Computed values

Task: estimate the PET-OMat-S (machine-learned potential) result for TaHfC2 (#123).
Answer: elastic constant C44 168.6 GPa